First-principles data

When the N knock-on in BN (hexagonal BN structure, bonded to 3 B, 192-atom cell at 0 K, at r2SCAN+rVV10's lattice, kicked about 3° off [-1010], 3° from pointing at a bonded neighbour, on a line that passes 0.1 Å from the B atom 1.4 Å ahead, one trajectory after a recoil of 88.7 eV) is calculated with r2SCAN molecular dynamics, the instantaneous KE of the primary recoil (t = 25.74 fs) is 3.99 eV, the instantaneous KE of the primary recoil (t = 38.83 fs) is 0.68 eV, the instantaneous KE of the primary recoil (t = 58.23 fs) is 0.67 eV, the instantaneous KE of the primary recoil (t = 86.62 fs) is 1.04 eV, the instantaneous KE of the primary recoil (t = 129.82 fs) is 0.32 eV and the instantaneous KE of the primary recoil (t = 194.93 fs) is 0.34 eV. When the Al knock-on in AlAs (space group No. 216) (bonded to 4 As, 144-atom cell at 0 K, kicked along [1 1 0.17], 28° from pointing at a bonded neighbour, on a line that passes 0.5 Å from the Al atom 4.0 Å ahead, one trajectory after a recoil of 17.2 eV) is calculated with r2SCAN molecular dynamics, the instantaneous KE of the primary recoil (t = 404.48 fs) is 0.24 eV.